Calculated properties

amorphous Si3N4 with 4.3 NH2 and 4.3 NH per 100 Å² of surface, reaction [C5H7O2]* + Mo(NtBu)2(NMe2)2 → NMe2* + [C5H7O2]Mo(NtBu)2(NMe2) (Mo(NtBu)2(NMe2)2 = bis(tert-butylimido)bis(dimethylamido)molybdenum) at a full inhibitor layer of acetylacetone (enol) (bound by Hacac + NH2* → C5H7O2* + NH3; 3.4 per nm²), less one molecule per cell,, 1.16 nm² cell, gas at 10 Pa
functional: transition-state theory on optB88-vdW//r²SCAN+rVV10
remark: not checked against measurements; crowded by its periodic images; from a constrained structure, not a true saddle; its edge-sharing tetrahedra may be unusually reactive; one patch of a glass that a learned potential made; the final products' energy is unknown; the slab has a lower form; with estimated vibrations
base-10 logarithm of the per-site net rate in s⁻¹ at 150 °C, assuming no competing reactions: -44.6
base-10 logarithm of the per-site net rate in s⁻¹ at 250 °C, assuming no competing reactions: -37.1
base-10 logarithm of the per-site net rate in s⁻¹ at 350 °C, assuming no competing reactions: -31.9

CH3O adlayer on the Ni/Si-terminated NiSi(111) surface, 1.16 nm² cell
functional: RPBE//rev-vdW-DF2
remark: not checked against measurements; may be far too high, as forms that rebuild the surface were set aside
adlayer energy of formation normalized per adsorbate, 10.4 adsorbates per nm², reference gases CH4, H2O and H2: 1.41 eV

In-Ga-Zn oxide (amorphous, 2:1:3 metal atomic ratio), O atom (bonded to 2 In, 1 Ga and 1 Zn; 2.81 Å from the defect) at an O vacancy holding two H (charge 0; as two H on metals; the missing O was bonded to 1 In, 1 Ga and 2 Zn; nearest metals Ga at 1.9 Å, Zn at 2.1 Å, Zn at 2.1 Å, In at 2.4 Å and Zn at 3.3 Å)
functional: r2SCAN
remark: not checked against measurements; a learned potential made the glass; with the core hole its sign may differ
initial-state O 1s core-level binding energy shift relative to the O average in the defect-free film: 0.17 eV
O 1s binding energy shift in the initial-state approximation, relative to the same atom without the defect: 0.01 eV

Ru [P63/mmc], open step along [1-100] on the (0001) surface, unreconstructed, one layer high, from the vicinal (11-26) surface with terraces 4.0 Å wide, mean of two alternating steps
functional: RPBE on rescaled PBEsol geometries
remark: the same calculation in r2SCAN+rVV10 missed its lab check
E_step per period along the step: 1051 meV
step energy per unit length: 222.5 meV/Å

non-crystalline InGaZnO4 carrying 6.9 OH per nm² of surface, surface O atom (bonded to H and In, and to Al of the adsorbate; 0.3 Å above the adsorbate-free surface's top heavy atom) beside the adsorbed product of the step O-AlMe2* + H2O → O-AlMe(OH)* + CH4 (earlier: AlMe3 monomer binds at O-H and loses Me as CH4), coverage 0.86 per nm²
functional: r²SCAN+rVV10
remark: one small patch, and a learned potential made the glass; the surface is metastable, as it has a lower form; the product may have lower forms
bonded O–H distance: 0.96 Å
bonded O–In distance: 2.18 Å
O(surface)-Al(adsorbate) bond distance: 1.83 Å

monoclinic hafnia, Co(Hf) defect, net spin 4 μB at charge -1 and 3 μB at charge -2
functional: DD-r²SCAN
remark: such values missed their lab check
Eem for electron capture at q = -1 (vertical, if radiative): 2.99 eV
vertical photoionisation energy for electron release from charge state -2: 5.03 eV

antipolar orthorhombic Pbca Hf0.5Zr0.5O2 with a germanium cation fraction of 9.38%, stress-free, one quasi-random Zr15Hf14Ge3O64 cell
functional: PBEsol
remark: not checked against measurements
total energy relative to the ferroelectric orthorhombic phase (Pca21): 32.9 meV per formula unit

reactant complex of the gas-phase abstraction Ru(cymene)(tmm) + H → Ru(cyclo[C(CH(CH2)(CH3))CHCHC(CH3)CHCH])(tmm) + H2, doublet; cymene: p-cymene, tmm: trimethylenemethane
functional: r²SCAN-D4//ωB97X-D3(BJ)
remark: not checked against measurements
enthalpy minus the summed enthalpies of the isolated reactants, all at 298 K: -1.9 kJ mol⁻¹

the gas-phase dissociative electron attachment e⁻ + Ta(NtBu)(NEt2)3 → Ta(NtBu)(NEt2)2⁻ + NEt2
functional: B2GP-PLYP-D3(BJ)//ωB97X-D3(BJ)
remark: not checked against measurements
thermodynamic threshold energy at 0 K: 3.65 eV

180° domain wall on (100) in polar orthorhombic (Pca21) ZrO2, with the tetragonal pattern kept and the polar layers in register
functional: HSE06 on r²SCAN+rVV10 geometries
remark: not checked against measurements
theoretical band gap (of a single domain, on the supercell's k-mesh): 5.52 eV
theoretical band gap (with the walls, on the supercell's k-mesh): 5.48 eV
VBM position relative to the single-domain VBM: 0.02 eV
change in conduction band minimum from the single-domain value: -0.03 eV

Ag atom dissolved interstitially in amorphous Hf41Si11N48, relaxed from the largest voids, mean over sites
functional: RPBE on r²SCAN geometries
remark: the same calculation in r2SCAN missed its lab check; a learned potential made the glass; single hops understate the barrier to diffusion
lowest single-hop migration barrier: 1.09 eV
saddle-point energy of the lowest-barrier hop relative to bulk Ag: 2.25 eV

elementary step C2H2_ad → 2 CH_ad on Rh(111) with a Si precoverage of 15.9 × 10¹⁴ atoms/cm², 1.01 nm² cell
functional: r²SCAN+rVV10//rev-vdW-DF2
remark: the same calculation in rev-vdW-DF2 missed its lab check on clean surfaces' barriers; the slab's lower magnetic state isn't used
barrier height from the adsorbed reactant to the transition state: 0.98 eV
Ea of the reverse step, with the products adsorbed apart as the reference: 1.62 eV
transition-state energy relative to the gas-phase reactant: -1.43 eV

N2/CoSi2(111) (Si-terminated, Si precoverage 16.1 nm⁻²), 1.12 nm² cell
functional: rev-vdW-DF2
remark: this method missed its lab check on clean surfaces
E_ads (negative if bound): -0.08 eV
adsorption energy relative to that on the clean surface (positive = destabilized): 0.01 eV

free pair of neutral molybdenum and xenon atoms, lowest electronic state found, relative to the separate atoms
functional: scalar-relativistic PBE0
remark: not checked against measurements
two-body interaction energy at 0.8 Å separation: 649.9 eV
two-body interaction energy at 0.9 Å separation: 417.6 eV
two-body interaction energy at 1 Å separation: 277.1 eV
two-body interaction energy at 1.1 Å separation: 186.8 eV
two-body interaction energy at 1.2 Å separation: 126.7 eV
two-body interaction energy at 1.3 Å separation: 87.44 eV

Ti-doped tetragonal HfO2 (P42/nmc) with 18.8% of the cation sites substituted, stress-free, one quasi-random Hf26Ti6O64 cell
functional: r2SCAN
remark: not checked against measurements; the tetragonal cell is distorted, and is tetragonal only on average; the cell is held, and may deform if free
⟨ε∞⟩: 4.91

a shorted capacitor of polar (Pca21) Hf0.5Zr0.5O2 (111) between Ru(0001) electrodes, 6 cation planes thick, ordered alloy, hcp Ru strained to fit the film, abrupt single-domain model, polarization counted from cubic fluorite, with 1/2 O added and 1/2 H added for each outermost cation at its top interface, polarized away from the top interface
functional: PBEsol on r²SCAN+rVV10 geometries
remark: not checked against measurements
shift in the top-electrode electron injection barrier, referenced to the stoichiometric interface: 0.45 eV